Simulation summary

compound  symmetry  case  method  remark  result
the gas-phase silylation SiH(N(CH3)2)3 + SiH4 → CH3N(CH3)Si(N(CH3)2)(SiH3)N(CH3)CH3 + H2  -  -  PW6B95-D3(BJ)//ωB97X-D3(BJ)  not checked against measurements  enthalpy of the singlet transition state relative to the separated reactants at 298 K 263.0 kJ mol⁻¹
RhCl(PF3)2(ads) → Rh(PF3)2(ads) + Cl(ads) on Rh(111) at a Si precoverage of 10.2 nm⁻²  -  1.57 nm² cell  rev-vdW-DF2  this method missed its lab check on clean surfaces' barriers; no saddle, as the path falls straight to the products  apparent activation energy along the proposed path, relative to the reactant in the gas phase -3.61 eV
porous methylated silica glass (SiCOH) containing two CH3 groups per three Si (modeled by Si27C18O45H54)  -  reaction Si-O + HCl → Si-Cl + H-O of one molecule with one Si-O bond, at one 1.63 Å bond picked for a low product, with the attacked Si bonded to 3 O and 1 C, and the leaving O to 2 Si at an angle of 151° to the bond  transition-state theory on r2SCAN+rVV10  not checked against measurements; the glass is a bond-switching model; rough, as the saddle's unstable mode wasn't resolved; no tunnelling or back reaction  base-10 logarithm of the ZPE-inclusive rate prefactor in s⁻¹ at 900 °C 11.3
tetragonal GeO2  -  As(i)  r2SCAN with HSE06 band edges  a lower state may be missing; an unsure finite-size correction; the host's gap may be too narrow  (+3/+1) defect level above the top of the valence band 2.99 eV; (+3/+1) defect level below the bottom of the conduction band 0.77 eV
an isolated pair of neutral Tc and Ag atoms  -  lowest electronic state found, spin-unrestricted  scalar-relativistic MP2  less sure, as one determinant describes the pair poorly; unlike r2SCAN's  number of unpaired electrons (nα − nβ) at r = 1.4 Å 0.00; number of unpaired electrons (nα − nβ) at r = 2.4 Å 6
monoclinic ZrO2  No. 14  S(O), on the O site with 3 Zr neighbours at a mean 2.09 Å, net spin 0 μB at charge +6 and 1 μB at charge +5, in a metastable form at charge +5  r2SCAN meta-GGA  it has rearranged away from the named sites; one charge is never the lowest (negative U); an unsure charge correction; such energies were too low in their lab check  vertical absorption energy for exciting an electron from the defect at charge +5 to the conduction band 1.74 eV
scission of surface-bound CCN into surface-bound CN and a carbon adatom on the Si termination of NbSi2(10-12)  -  -  RPBE//rev-vdW-DF2  not checked against measurements; the surface itself rearranges  reaction energy with each species adsorbed separately 0.60 eV
polar orthorhombic (Pca21) Hf0.5Zr0.5O2 with Ca on 3.12% of the cation sites, compensating vacancies on 1.56% of the O sites and uncompensated vacancies on 1.56% of the O sites  -  stress-free, one quasi-random Zr16Hf15CaO62 cell  r2SCAN+rVV10  -  O effective coordination number 3.4; average bond distance of O to its bonded neighbors 2.137 angstrom
bare NiAl(110) surface  -  surface Al atom (bonded to 6 Ni and 3 Al, and to 2 O of the adsorbate; 0.1 Å above the adsorbate-free surface's top heavy atom) beside reacted H2O2 (split into 2 × OH (on Al and Ni)), coverage 1.08 per nm²  RPBE ΔSCF on r2SCAN+rVV10 geometries  its lab check passed, but had no case like this; its calibration, in a metal, may not carry over; other products may be lower  Al 2p3/2 binding energy (referenced to the Fermi level, calibrated to one measured line) 73.61 eV
gas-phase dissociation InCl2(NMe3) → InCl2 + NMe3  -  -  PBE0-D3(BJ)//ωB97X-D3(BJ)  not checked against measurements  bond dissociation energy (BDE) at 0 K 1.10 eV
Si  No. 227  V_Si at an undissociated 60° perfect dislocation, Burgers vector 1/2⟨110⟩, line along ⟨110⟩, glide plane (111), core structure: glide set, with a 5/7 ring and its core atoms paired along the line, one defect per 15.4 Å of line  r2SCAN meta-GGA  this method missed its lab check  defect–dislocation interaction energy, attraction counted as positive, Fermi energy 0.21 eV above the valence band edge 3.44 eV; defect–dislocation interaction energy, attraction counted as positive, Fermi energy 0.34 eV above the valence band edge 3.44 eV
single Hf atom on unsupported monolayer hexagonal BN with a six-atom ring hole passivated by 6 H, one per rim atom  -  -  HSE06+rVV10 on r2SCAN+rVV10 geometries  the same calculation in r2SCAN+rVV10 missed its lab check  energy of the transition state for crossing the sheet, with the free atom as zero -0.66 eV; energy of the penetration transition state referenced to the adatom on the pristine sheet 0.12 eV
wurtzite AlN  No. 186  Ag interstitial migration, path: the lowest for long-range travel within one plane, charge +1  GGA-PBEsol  not checked against measurements  activation barrier for hopping 0.92 eV; volume of migration, defined as +∂Em/∂p 2.4 Å³; ∂Em/∂ε_biax in the (001) plane, tensile strain positive -67 meV/%; min. dE_m/dε over orientations (uniaxial stress ∥ [100], tensile ε > 0) -26 meV/%; max. dE_m/dε over orientations (uniaxial stress ∥ [100], tensile ε > 0) -19 meV/%
gas-phase dissociative ionization e⁻ + IrCp(C2Me2)(CO) → IrCp(CO)⁺ + MeC≡CMe + 2 e⁻  -  C2Me2: 2-butyne  r2SCAN-D4//ωB97X-D3(BJ)  not checked against measurements  Eth (thermochemical, 0 K) 9.64 eV
amorphous Si28B6P4O75 (BPSG, 3 B : 2 P : 14 Si)  -  reaction P=O + HF → P(F)-OH of one molecule with one P=O bond, lowest found in a search over such bonds  r2SCAN on r2SCAN+rVV10 geometries  the same calculation in r2SCAN+rVV10 missed its lab check on reaction energies; the glass is a bond-switching model  ΔrE relative to the infinitely separated molecule and glass, negative if exoergic -0.43 eV
beta-Si3N4  -  H(i)-C(Si) pair, in its lowest form at each charge  r2SCAN meta-GGA  not checked against measurements  defect relaxation volume in charge state -1 at EF = E_VBM -2.9 Å³; defect relaxation volume in charge state -1 at EF = E_CBM -5.2 Å³; dΔE_f/dε for (001) in-plane biaxial strain (positive in tension), q = -1, εF = 0 at the VBM -66 meV/%; lowest slope of formation energy vs. tensile strain among defect orientations, uniaxial stress along [100], charge -1, Fermi level at the valence band maximum -80 meV/%; maximum strain derivative of the defect formation energy over orientations, uniaxial tension along [100], charge state -1, Fermi level at the VBM 40 meV/%
SiFI* → SiI* + F* on the Si-terminated (10-11) surface of hexagonal MoSi2  -  -  optB88-vdW//rev-vdW-DF2  the same calculation in rev-vdW-DF2 missed its lab check; the surface itself rearranges  reaction barrier measured from the adsorbed reactant 0.57 eV
HfCp(NMe2)3 adsorbed on bare Ti(0001)  -  coverage 0.84 per nm², intact  vdW-DF2  at best metastable, as a reacted form is lower in r2SCAN+rVV10  min. d(C–Ti), adsorbate C to surface Ti 2.14 angstrom
originally pristine α-quartz SiO2(0001) siloxane surface that has adsorbed 3.5 HCl per square nanometer  -  1.44 nm² cell  r2SCAN+rVV10  a rebuilt layer, which a real surface needn't reach  initial mean Bader charge of surface Si later bonded to 1 added Cl 3.35 e; ⟨q_Bader⟩ after modification, surface Si coordinated by 1 added Cl 3.29 e; mean interatomic distance, prior to modification, along the Si–O back bonds that stay intact, for surface Si binding 1 added Cl 1.605 angstrom; final mean length of surviving Si–O back bonds at surface Si coordinated by 1 added Cl 1.614 angstrom
O_i in a-In-Ga-Zn-O (In:Ga:Zn = 2:1:2)  -  at a site where it rests at charge 0 as a peroxide ion, with O bonded to Ga at 1.93 Å, In at 2.32 Å, In at 2.50 Å, and O bonded to Ga at 1.99 Å, Zn at 2.05 Å, Fermi level at the conduction band minimum, against ½O2  DD-PBE0  a learned potential made the glass; not checked against measurements, and a related check on crystals missed; one site in one model  formation energy of the defect in the 0 charge state 0.91 eV
bare (001) surface of the monoclinic polymorph of HfO2  -  ordered monolayer of the carboxylic acid C3H6O2 (R-COOH → RCOO* + H*, R = ethyl, H* on a surface anion), 2.53 molecules per nm², 2 per cell  rev-vdW-DF2  this kind of calculation missed its lab check; such changes were mostly too negative; includes a rearrangement of the surface  ΔΦ (vacuum level shift, no band bending) -1.77 eV
RbAu3Ga2  No. 62  r2SCAN structure, axes b < c < a  r2SCAN meta-GGA  -  ρλ along the a axis at constant λ 34.2 ×10⁻¹⁶ Ω m²; b-axis ρ₀λ figure of merit in the constant-mean-free-path approximation 19.7 ×10⁻¹⁶ Ω m²; ρ₀λ product along c (constant mean free path approximation) 57.6 ×10⁻¹⁶ Ω m²; product of bulk resistivity and electron mean free path ρ0λ (constant λ, conductivity averaged over directions) 30.8 ×10⁻¹⁶ Ω m²
TiN(111), with a full layer of O in the places of the next N, and H on one O in three  -  reaction O-H* + RuO4 → O* and (RuO4·H)*, 0.93 nm² cell, gas at 10 Pa  transition-state theory on rev-vdW-DF2//r2SCAN+rVV10  this method missed its lab check on sticking probabilities; includes a rearrangement of the surface  base-10 logarithm of the per-site net rate in s⁻¹ at 150 °C, assuming no competing reactions 4.3; base-10 logarithm of the per-site net rate in s⁻¹ at 250 °C, assuming no competing reactions 4.3; base-10 logarithm of the per-site net rate in s⁻¹ at 350 °C, assuming no competing reactions 4.2; base-10 logarithm of the per-site net rate in s⁻¹ at 450 °C, assuming no competing reactions 4.2
Mo-substituted ZnO (P63mc, Zn-site dopant fraction 6.25%, dopant concentration 2.6×10²¹ cm⁻³)  -  periodic array of neutral dopants, at the undoped r2SCAN lattice, no spin-orbit coupling  TASK on r2SCAN geometries  not checked against measurements; dopant states pin the Fermi level, so the carrier count is an estimate  doping-induced valence-band-edge shift ΔEv for the lowest split component (majority spin) -0.074 eV; spectral weight (SW) of the lowest-energy majority-spin level arising from VBM splitting 74 %; shift due to doping of the second-lowest majority-spin level arising from the splitting of the valence band maximum (VBM) 3.462 eV; share of the valence-band-edge spectral weight in its second-lowest split component (majority spin) 8 %
dissociation of Si(CH3)2(OC(CH3)(CHC(CH3)(O)))* into acac* and Si(CH3)2* on the Mo(110) surface  -  acac: acetylacetonate  r2SCAN+rVV10//rev-vdW-DF2  not checked against measurements  reaction energy with each species adsorbed separately -0.31 eV
InGaZnO4 in the amorphous state  -  O atom (bonded to 2 In and 1 Ga at 1.85 to 2.10 Å), defect-free, quenched sample 2  r2SCAN meta-GGA  such values missed their lab check; a learned potential made the glass  nuclear quadrupole coupling constant C_Q of ¹⁷O 5.45 MHz; ηQ 0.18
*CHCHC → *CHC + *CH on the Si-terminated (111) facet of NiSi2  -  -  harmonic transition-state theory on RPBE//rev-vdW-DF2  a much lower path may exist  log10 k_fwd (s⁻¹) at 200 °C -14.9; log10 k_fwd (s⁻¹) at 300 °C -10.0; log10 k_fwd (s⁻¹) at 400 °C -6.6; log₁₀(k_−1/s⁻¹), reverse step, per site with θ = 1 for each reacting adsorbate, T = 300 °C 2.7
the reactant complex of the gas-phase ligand exchange SnCl4 + SiH3N(CH3)2 → Sn(N(CH3)2)Cl3 + SiH3Cl  -  singlet  ωB97X-D3(BJ)  -  Sn-Cl bond length (bond that breaks during the reaction) 2.33 angstrom; Sn-Cl Mayer bond order (bond broken by the reaction) 0.90; Si-N bond length (bond that breaks during the reaction) 1.81 angstrom; Si-N Mayer bond order (bond broken by the reaction) 0.81; Sn-N internuclear distance for the bond formed in going from reactants to products 2.34 angstrom; Sn-N MBO (bond formed on reaction) 0.44
the gas-phase reaction MoO2I2 → MoOI2 + O  -  -  a collision-limit estimate on CCSD(T)//PBE0-D3(BJ) with Lindemann falloff  not checked against measurements  log k upper limit (base 10, k in s⁻¹) at 300 °C and 100 Pa N2 -35.7
Y atom inserted into amorphous Al2O3  -  charge +3, mean over cells  r2SCAN+rVV10 on r2SCAN geometries  not checked against measurements; a learned potential made the glass; a lower path may be missing  migration barrier over 10 Å from the lowest-energy site 4.98 eV
thermal atomic layer deposition of Ru on Ru(0001) from Ru(tmm)(CO)3 and O3, with the metal precursor dosed first  -  doses: 10 Pa for 2 s then 100 Pa for 10 s, with 5 s purges, tmm: trimethylenemethane  a mean-field microkinetic model on r2SCAN+rVV10//rev-vdW-DF2 (worse than guessing on published processes)  this model missed its lab check; the model has no sink for the precursor's carbon, so any that stays limits growth; self-limited growth  net number of Ru atoms deposited per unit area per cycle at 200 °C 3.7 atoms/nm²; net number of Ru atoms deposited per unit area per cycle at 300 °C 4.0 atoms/nm²; net number of Ru atoms deposited per unit area per cycle at 400 °C 5.0 atoms/nm²
substitutional Ni on Cu sites at the (101)[010] symmetric tilt grain boundary of θ-phase CuAl2  -  substituting for Cu on the boundary plane, one solute atom per 0.92 nm²  r2SCAN meta-GGA  not checked against measurements; a lower structure of the clean boundary exists  segregation energy E_seg (zero: solute substituting in bulk CuAl2, negative: bound) -0.03 eV